formula	symmetry	case	theory	remark	result
HfZrTaS6	P3m1, trigonal	same cell size and shape as HfZrTaSe6	DFT-r2SCAN	-	density of states within about 0.2 eV of the Fermi level 0.287 states/eV per atom
Zr3CuN	Cmcm, orthorhombic	-	DFT (LDA)	-	density of states within about 0.2 eV of the Fermi level 0.689 states/eV per atom
TiCr2NbO8	C222	at 6 GPa	DFT-r2SCAN	-	net moment 0.42 μB per atom
ordered ZrCuGe0.5Si0.5Sb	P-4m2, tetragonal	-	r2SCAN+SOC	-	volume 18.5 Å³ per atom
V2MoS4Se2	P-6m2	-	DFT-HSE06	-	density of states within about 0.2 eV of the Fermi level 0.046 states/eV per atom; spin polarisation near the Fermi level 10.74 %; largest spin moment on one atom 1.199 μB
TlAlF6	R-3	-	SevenNet-0 (machine-learned potential)	-	lowest optical phonon at the zone centre (negative if imaginary) 116.3 cm⁻¹
NbMo2Ni	R-3m	-	PET-OMat-S (machine-learned potential)	without LO-TO splitting	top optical phonon 235 cm⁻¹
LaCu4Sn2	I4/mcm, tetragonal	-	DFT-r2SCAN	-	density of states within about 0.4 eV of the Fermi level 0.275 states/eV per atom; shear modulus (Hill average) 38.79 GPa; Young's modulus (Hill average) 102.9 GPa; elastic constant C11 158.1 GPa; elastic constant C12 65.75 GPa; elastic constant C13 56.06 GPa
Mg2Nb2O7	C2/m, monoclinic	-	HSE06+BSE	-	binding energy of the lowest direct exciton 1.408 eV; energy of the lowest bright exciton 4.051 eV; refractive index at 589 nm with excitons 1.961
AlAsSSe3	P1, triclinic	[010] axis strained uniaxially by +1.6%	QSGW	-	calculated band gap 2.90 eV
L10 TiRh	-	[001] axis strained uniaxially by -3%	DFT-PBEsol	doubtful: the average over energy may be far from the value at the Fermi level itself, and can even change the other way	density of states within about 0.2 eV of the Fermi level 1.304 states/eV per atom
Fe6PtNi	Fm-3m	-	DFT-PBEsol	-	net moment 2.06 μB per atom
ScMnPd6	P4/mmm, tetragonal	-	PET-OMat-S (machine-learned potential)	-	bulk modulus 137 GPa
ordered LaRh2Ga0.5Al1.5	P-4m2, tetragonal	-	DFT-HSE06	-	calculated band gap 0.00 eV
Cr4IrCoSi2	P-4m2, tetragonal	-	DFT (LDA)	doubtful	calculated band gap 0.00 eV
Fe2ZnSi	P4/mmm	+3% uniaxial strain along [001]	PBEsol+DMFT	-	largest lasting moment of a d shell in the paramagnet 0.556 μB; largest instantaneous moment of a d shell 1.718 μB; mass enhancement of the quasiparticles 1.696
W3VSe3Te5	P3m1, trigonal	-	r2SCAN+rVV10	-	net moment 0.08 μB per atom
PbMoF6	P312, trigonal	+3% axial strain along [0001] at fixed cross-section	sX-LDA	-	net moment 0.25 μB per atom
VPt3Se6Te2	P3m1, trigonal	+2% axial strain along [11-20] at fixed cross-section	SCAN+rVV10	doubtful: the cells may differ in a second way, such as a distortion that only some of them made, so their differences needn't come from the stated change	density of states within about 0.4 eV of the Fermi level 0.323 states/eV per atom
ordered Sr1.5Ca2.5NiS6	R32, rhombohedral	-2.4% (11-20) biaxial strain	r2SCANh	-	calculated smallest direct gap 0.907 eV
Al2GeS	I-42d	at 4 GPa	DFT-PBEsol	-	onset of strong absorption (10 per μm) 2.066 eV; reflectance at 589 nm 39.70 %; refractive index at 589 nm 4.336; extinction coefficient at 589 nm 0.537; refractive index at 193 nm 1.563; extinction coefficient at 193 nm 2.203
Bi3RuSc2O9	P-3m1	-	DFT-PBEsol	-	net moment 0.08 μB per atom
Mn3Fe9Co2Ni	Cm, monoclinic	-	MACE-MPA-0 (machine-learned potential)	-	energy of formation 0.09 eV per atom
Fe5CoNi	R3m	+3% biaxial strain in the (10-10) plane	DFT-PBEsol	doubtful: the cells may differ in a second way, such as a distortion that only some of them made, so their differences needn't come from the stated change	density 8.881 g/cm³; mean distance to the nearest neighbour 2.418 Å; shortest distance from Co to its first shell of neighbours 2.418 Å; longest distance from Co to its first shell of neighbours 2.515 Å; strain normal to the (10-10) plane -1.401 %
Cs4RbCuO2Se	P4/mmm, tetragonal	-	DFT-r2SCAN	-	calculated smallest direct gap 1.042 eV
ordered Pb2SnS1.5Se1.5	Cm, monoclinic	-	DFT-r2SCAN	-	volume 27.8 Å³ per atom
Y2Zn2Cd	P4/mbm	-	PET-OMAD-S (machine-learned potential)	-	bulk modulus 65 GPa
NaCu2SbS4	I-42m, tetragonal	same cell size and shape as AgCu2SbS4	SCAN0	-	calculated smallest direct gap 2.072 eV
MgSnSe2	P4/mmm, tetragonal	-	WC	-	volume 24.4 Å³ per atom
HgPbSSe	P2/m, monoclinic	under 1.5 GPa	DFT-PBEsol	-	density 9.078 g/cm³; mean distance to the nearest neighbour 2.777 Å; shortest distance from Se to its first shell of neighbours 2.698 Å; longest distance from Se to its first shell of neighbours 2.698 Å
La3FeIn	Pm-3m, cubic	-	DFT-HSE06	doubtful: it includes the strain energy of another functional's geometry	energy of formation 0.06 eV per atom
Mg2MoInO6	R3, rhombohedral	-	SCAN	doubtful: it includes the strain energy of another functional's geometry	energy of formation -2.40 eV per atom